First-principles data

ScHfN2 (space group #194); GAM; energy of formation -1.15 eV/atom
Al7In (space group Fm-3m); DFT-LDA; density of states within about 0.2 eV of the Fermi level 0.418 states/eV per atom
TiMn2Ga (space group #225); MACE-MPA-0 (machine-learned potential); volume 13.6 Å³/atom
CdBi2HfO6 (space group #146), using the MgBi2HfO6 cell parameters; HSE; theoretical band gap 4.16 eV
ordered Sc0.5In0.5WN3 (space group #6), (100) plane strained biaxially by -1%; HSE; longest distance from In to its first shell of neighbours 2.465 Å; strain normal to the (100) plane 1.170 %
Ru2HfSi (space group P4/mmm); PET-OMAD-S (machine-learned potential); volume 14.3 Å³/atom
Mn4Pd4Ge (space group I4/mmm), on the lattice of Ag4Pd4Ge; r2SCAN+rVV10; theoretical band gap 0.00 eV
SnSi5 (space group #119), at 3 GPa; DFT-LDA (remark: doubtful: the gap is so narrow that the bands may be crossed or inverted); theoretical smallest direct gap 0.119 eV
Sr2ZrSnO6 (space group #12); r²SCAN; static permittivity 22.8
Be2ZnSSe2 (space group #36); GGA-PBEsol; energy of formation -0.83 eV/atom
ordered Nb0.2Ta0.8 (space group #139); GGA-PBEsol (remark: without LO-TO splitting); top optical phonon 192 cm-1
Pb2GaNbO6 (space group I4/m); DFT-LDA; volume 12.1 Å³/atom
SrZr2Pt2 (space group #139); MS1; density of states within about 0.2 eV of the Fermi level 0.520 states/eV per atom
Ge5Si2C (space group #156), under uniaxial strain of +1.5% in the [11-20] direction; r²SCAN (remark: without LO-TO splitting); top optical phonon 743 cm-1
KInO2 (space group P63/mmc); r²SCAN (remark: without LO-TO splitting); top optical phonon 515 cm-1
ordered Cd0.5Hg0.25Zn0.25Se (space group #38); GGA-PBEsol; energy of formation -0.48 eV/atom
FrScSe2 (space group R-3m); GGA-PBEsol; volume 28.8 Å³/atom
In5B2Sb7 (space group #119); r²SCAN; energy of formation 0.13 eV/atom
InGa2P2As (space group #1); HSE; density 4.731 g/cm³; mean distance to the nearest neighbour 2.419 Å; lattice constant a 5.677 Å; lattice constant b 5.690 Å; lattice constant c 8.959 Å; mean distance from Ga to its 4 nearest neighbours 2.411 Å
YAuZnAl2 (space group #107); PET-MAD-S 1.6 (machine-learned potential); lowest optical phonon at the zone centre (negative if imaginary) 79.37 cm⁻¹
rutile SnO2, under uniaxial strain of +1.6% in the [110] direction; rigid-ion Morse (force field); energy relative to the unstrained cell 3.584 meV/atom; uniaxial stress, positive in tension 5.884 GPa
ZnAl2SnN4 (space group Pm); QSGW; theoretical smallest direct gap 3.075 eV
MnFe2Ni3 (space group P2/m); optB88-vdW (remark: doubtful: it includes the strain energy of another functional's geometry); energy of formation 0.00 eV/atom
chalcopyrite MgSiAs2; PET-OMAD-S (machine-learned potential); volume 23.4 Å³/atom